Calculations on the reaction Ru(CH3C(CH)CHC(CH2)CH3)* → Ru* + CH3C(CH)CHC(CH2)CH3* on Ru(0001) with RPBE//rev-vdW-DF2 (remark: this method puts whole depositions too far uphill) yield a reaction energy E_rxn, non-interacting separate adsorbates of -0.19 eV.

With DFT-HSE06, we obtain for O2_S in free-standing monolayer 1T-ZrS2 (remark: the same atoms are lower as another defect; such values missed their lab check) an E(0/-2) - E_VBM of 2.21 eV, an E_CBM - E(0/-2) of -0.15 eV and a (0/-2) charge transition level relative to the vacuum level of -4.90 eV.

With RPBE on r2SCAN+rVV10 geometries, we obtain for a ferroelectric Pca2_1 Hf0.5Zr0.5O2(001) film sandwiched between Ti-terminated TiN(111) electrodes under short-circuit conditions (8 cation planes thick, ordered alloy, rock-salt TiN strained to fit the film, abrupt single-domain model, polarization counted from cubic fluorite, polarized from bottom to top, with one O vacancy in the outermost layer at the bottom interface, one per 79 Å², neutral cell) (remark: not checked against measurements; the film became distorted at an interface) an uncorrected vacancy formation energy referenced to O2 at 0 K of 5.00 eV.

With CCSD(T)//ωB97X-D3(BJ), we obtain for gaseous ReI3 (name: rhenium triiodide) (remark: not checked against measurements) an IP_vert of 7.85 eV, an adiabatic ionization potential of 7.62 eV and an electron affinity (adiabatic) of 2.94 eV.

With RPBE//rev-vdW-DF2, we obtain for TiCl adsorbed on N/Ti-terminated TiN(100) (remark: the same calculation in rev-vdW-DF2 missed its lab check) an energy of formation from Ti(s), HCl(g) and H2(g) of -0.10 eV.

With CCSD(T)//ωB97X-D3(BJ), we obtain for the F⁻ + Ru(CO)⁺ ion-pair channel of gas-phase RuF(CO) under electron impact (remark: not checked against measurements) a thermodynamic energy threshold E_thr at 0 K of 8.58 eV.

Calculations on a native Sc interstitial (Sc_i) in intermetallic ScAl (space group Pm-3m) (Sc-Sc dumbbell on Sc's site, oriented about ⟨101⟩) with RPBE + dilute-defect thermodynamics (remark: not checked against measurements) yield an apparent defect formation energy at 300 °C, stoichiometric composition of 3.96 eV, an apparent activation energy of defect formation at 300 °C for a 0.2 at.% Al excess of 4.48 eV and an apparent activation energy of defect formation at 300 °C for a 0.2 at.% Sc excess of 3.62 eV.

Calculations on Si-substituted Pca2₁ ZrO2, 6.25% of cation sites ((111) film at -1% biaxial strain, one quasi-random Zr30Si2O64 cell, uniform polarization reversal through the tetragonal structure) with HSE06 on r2SCAN+rVV10 geometries (remark: not checked against measurements; the reversed state isn't stable) yield a kinetic barrier to reach the tetragonal polymorph of 7.2 meV per formula unit.

Calculations on an ordered monolayer of the thiol C10H5F17S (R-SH → RS* + H*, R = 1H,1H,2H,2H-perfluorodecyl, H* on a surface anion) on bare anatase TiO2(101) (2.07 molecules per nm², 2 per cell) with BEEF-vdW on rev-vdW-DF2 geometries (remark: this kind of calculation missed its lab check; such changes were mostly too negative; protons moved, so the layer isn't quite the equation's product) yield a vacuum level shift ΔE_vac on coating, excluding band bending of -0.24 eV.

With r2SCAN-D4/SMD//B3LYP-D4, we obtain for the aqueous cleavage of the Ge-O bond of Ge(OH)3-OH by HF2⁻ (3 further explicit waters, etchant at 1 mol/L, associative path) (remark: this method missed its lab check; the change with temperature is unreliable) a decadic logarithm of the Eyring–Polanyi rate per bond in s⁻¹ at 80 °C with etchant at 1 mol dm⁻³ of 7.9.

Calculations on a Mg-for-Hf substitution (Mg_Hf) in t-hafnium dioxide (with the pure elements as reservoirs) with DFT-HSE06 (remark: a hybrid suits this metal reservoir poorly; not checked against measurements) yield a defect formation energy with E_F halfway between the VBM and CBM of 3.63 eV, a lowest-formation-energy charge state at midgap of -2 e, a ΔE_f(q = +2) with the Fermi energy at the VBM of 4.79 eV, a ΔE_f(q = 0) with the Fermi energy at the VBM of 6.77 eV and a ΔE_f(q = -2) with the Fermi energy at the VBM of 9.94 eV.

Calculations on an As-for-O substitution (As_O) in alpha-quartz silicon dioxide (space group P3221) (net spin 0 μB at charge +3 and 1 μB at charge +2) with DFT-HSE06 (remark: it has rearranged away from the named sites; an unsure charge correction; a lower state was found) yield an E(+3/+2) - E_VBM of 1.26 eV and an E_CBM - E(+3/+2) of 6.56 eV.

With DFT-HSE06, we obtain for Sn-site Re in rutile SnO2 (space group No. 136) a q_max (stable charge states) of 3 e and a lowest stable net charge of 0.00 e.

With r2SCAN + Boltzmann transport with a constant relaxation time, we obtain for BaIrP (space group P213) (r2SCAN structure) (remark: this method missed its lab check on Hall coefficients for a constant mean free path) an ordinary low-field Hall coefficient R_H at 295 K (negative for electrons) of 11.9 ×10⁻¹⁰ m³/C.

With HSE06 on r2SCAN geometries, we obtain for an O atom (bonded to 2 Ga and 1 Zn; 3.89 Å from the defect) at interstitial H (charge +1; as a hydroxyl; nearest metals Ga at 2.4 Å, Ga at 2.6 Å, Zn at 2.7 Å, Zn at 2.9 Å and In at 3.2 Å) in amorphous InGaZnO4 of low density (4.75 g/cm³) (remark: such values missed their lab check; a learned potential made the glass) a ¹⁷O NMR quadrupolar coupling parameter C_Q of 3.52 MHz.

With r2SCAN+rVV10, we obtain for a SrVO3/t-KNbO3 (P4mm)/SrVO3 (001) junction with VO2-terminated electrodes at zero bias (short circuit) (17 cation planes thick, ending in KO, cubic perovskite SrVO3 strained to fit the film, abrupt single-domain model, at the interface that the polarization points away from) (remark: not checked against measurements) a distance between the film's outermost cation plane and the first electrode plane of 1.93 angstrom, an out-of-plane buckling of the electrode's atomic layer adjacent to the film of 0.17 angstrom, an electrode Bader charge (half nearest the interface) of 1.08 e/nm², a mean Bader charge q_Bader of the film's outermost O of -1.08 e and a signed distance from the film's outermost cation plane to its outermost oxygen atom (outward positive) of 0.08 angstrom.

Calculations on the first intermediate in the aqueous cleavage of the Si-N bond of Si(OSiH3)2(OH)-NHSiH3 (a cluster model of silicon oxynitride) by water (3 further explicit waters, in pure water, associative path; at this point: adduct) with ωB97M-V/SMD//B3LYP-D4 yield a Wiberg bond index of the Si–N bond to the leaving group of 0.73, an IAO atomic charge at the Si centre of 1.82 e and a leaving N atom charge (IAO) of -1.17 e.

Calculations on an isolated pair of neutral W and Bi atoms (lowest electronic state found, head-on collision, by centre-of-mass energy) with scalar-relativistic r2SCAN (remark: not checked against measurements; lacks spin-orbit coupling, which matters here) yield a distance of closest approach at 1 eV of 2.078 angstrom, a distance of closest approach at 3 eV of 1.994 angstrom, a distance of closest approach at 10 eV of 1.823 angstrom, a distance of closest approach at 30 eV of 1.598 angstrom and a distance of closest approach at 100 eV of 1.305 angstrom.

Calculations on the gas-phase reaction PH2(OH) → PH + H2O with ωB97M(2)//PBE0-D3(BJ) (remark: not checked against measurements) yield a reaction enthalpy at 298 K of 203.0 kJ mol⁻¹.

With binary-encounter-Bethe (BEB) theory on Hartree-Fock orbitals with an ωB97M-V threshold, we obtain for gaseous Si(SiCl3) (name: (trichlorosilyl)silicon) (remark: not checked against measurements) a total electron-impact ionization cross section at 8 eV of 0.0768 Å², a total electron-impact ionization cross section at 10 eV of 0.564 Å², a total electron-impact ionization cross section at 12 eV of 1.34 Å², a total electron-impact ionization cross section at 15 eV of 3.08 Å², a total electron-impact ionization cross section at 20 eV of 6.86 Å² and a total electron-impact ionization cross section at 30 eV of 11.7 Å².

With r2SCAN-D4/SMD//B3LYP-D4, we obtain for the aqueous cleavage of the Zn-O bond of Zn(OH)(H2O)2-OZn(OH)(H2O)2 (a cluster model of an oxide of In, Ga, Zn or Sn, such as IGZO or ITO) by two HF (3 further explicit waters, etchant at 1 mol/L, its parts already together, a path on which the metal first binds the new group) (remark: this method missed its lab check; includes the metal's uptake of water; the metal may hold too few waters; forms with a further bridge, which can be much lower, were left out) a ΔG_RC relative to isolated reactants (T = 25 °C) of -64.8 kJ mol⁻¹, a Gibbs free energy of the first transition state (Zn-F bond formation) relative to the separated reactants at 25 °C of -52.6 kJ mol⁻¹, a G_rel of the 1st intermediate (intact bond, new metal-bound group other than H2O, T = 25 °C, referenced to separated reactants) of -68.9 kJ mol⁻¹, a ΔG‡(TS2, H transfer) measured from the separated reactants at 25 °C of -50.4 kJ mol⁻¹, a relative Gibbs energy ΔG of INT2 (bond uncleaved, incoming non-water group bound to the metal, 25 °C, separated reactants as zero) of -49.3 kJ mol⁻¹ and a free energy at 25 °C of the third activated complex (cleavage of the Zn-O bond) with the separated reactants taken as zero of -37.4 kJ mol⁻¹.

With r2SCAN+rVV10, we obtain for a shorted capacitor of tetragonal (P4mm) BaTiO3 (001) between Fe(001) electrodes (17 cation planes thick, ending in BaO, bcc Fe strained to fit the film, abrupt single-domain model) (remark: the same calculation in HSE06 missed its lab check; sensitive to the k-mesh; carriers spilled into the film in r2SCAN+rVV10, so barriers and fields reflect a pinned band edge, not the interface) an electron barrier Φ_e at the interface with negative bound polarization charge of -0.22 eV, a φ_Bn at the interface where P points from the film into the electrode of -0.19 eV, a Φ_p (P pointing away from the interface) of 2.42 eV and a p-type SBH (polarization into the interface) of 2.39 eV.

With r2SCAN+rVV10, we obtain for one Ir atom on free-standing monolayer 1T-SnS2 with one S vacancy in the upper face (where it lands from below) a total magnetic moment of 1 Bohr magnetons.

With B2GP-PLYP-D3(BJ)//ωB97X-D3(BJ), we obtain for the gas-phase dissociative electron attachment e⁻ + Sn(OH)(dmap) → Sn(dmap) + OH⁻ (dmap: 1-dimethylamino-2-propoxo) (remark: not checked against measurements) a thermodynamic energy threshold E_thr at 0 K of 2.40 eV.

Calculations on GaAs (F-43m) with C replacing 3.7% of the As atoms (8.1×10²⁰ cm⁻³) (periodic array of neutral dopants, at the undoped r2SCAN lattice, no spin-orbit coupling) with HSE06 on r2SCAN geometries (remark: this method missed its lab check) yield a calculated change in E_g on adding as many holes to the undoped host in jellium of -0.024 eV, an optical gap widening in a charged cell of the undoped host with as many holes and a uniform negative background of 0.465 eV, a conductivity effective mass of the undoped host with an equal hole concentration in jellium of 0.404 m₀ and a bare plasma energy of the undoped host with the same number of holes in jellium of 1.67 eV.

With DFT-HSE06, we obtain for an O vacancy with added S near the interface of amorphous SiO2 on amorphous InGaZnO4 (1.3 Å into the amorphous InGaZnO4 from interface 1) (remark: one site in one model; not checked against measurements) a binding energy of S relative to a free S atom (positive if bound), charge state 0 before and after binding of 4.17 eV.

Calculations on ZnEt2 adsorbed on fluorinated bixbyite Y2O3(111), with 3.1 bridging F per nm² (coverage 0.52 per nm², intact) with r2SCAN+rVV10 yield a net Bader charge of the adsorbate of -0.09 e and an adsorbate-induced shift of the vacuum level of 0.06 eV.

Calculations on the etch step (*N)3SiF + HF(g) → (*N)2SiF2 + *NH (HF breaking the Si-N back bond) on amorphous Si3N4 with 4.3 F and 4.3 NH per nm² (at the Si that starts bonded to F at 1.58, N at 1.73, N at 1.77 and N at 1.80 Å, whose 1.80 Å bond breaks, 1.16 nm² cell) with HSE06-D3(BJ)//r2SCAN+rVV10 (remark: not checked against measurements; one patch of a glass that a learned potential made; one site of one small amorphous model; the surface is metastable, as it has a lower form) yield an energy change on adsorption of the intact reactant (negative if bound) of -0.47 eV.

Calculations on wurtzite AlN with Zn on 8.33% of the cation sites and Hf on 8.33% of the cation sites ((0001) film at +1% biaxial strain, one quasi-random Al40Zn4Hf4N48 cell) with DFT (LDA) (remark: not checked against measurements) yield an a of 3.175 angstrom and a unit-cell edge c of 4.930 angstrom.

With PBE0-D3(BJ)//ωB97X-D3(BJ), we obtain for the gas-phase dissociative ionization e⁻ + GaMe(OtBu) → GaMe + OtBu⁺ (rearranged) + 2 e⁻ (remark: not checked against measurements) a thermodynamic energy threshold E_thr at 0 K of 8.25 eV.

Calculations on gaseous Ga(acac)2 (name: bis(acetylacetonato)gallium) with ωB97M-V//ωB97X-D3(BJ) yield a Ga 4s character of the excess-electron orbital in the rearranged anion of 46 %, an O 2p character of the excess-electron orbital in the rearranged anion of 24 %, a Ga 4p character of the excess-electron orbital in the rearranged anion of 19 %, a C 2p character of the excess-electron orbital in the rearranged anion of 6 % and a √⟨r²⟩ for the orbital holding the added electron in the rearranged anion of 2.0 angstrom.

With B2GP-PLYP-D3(BJ)//ωB97X-D3(BJ), we obtain for the gas-phase dissociative electron attachment e⁻ + AlCp → Al⁻ + Cp (remark: not checked against measurements) a thermodynamic energy threshold E_thr at 0 K of 3.71 eV.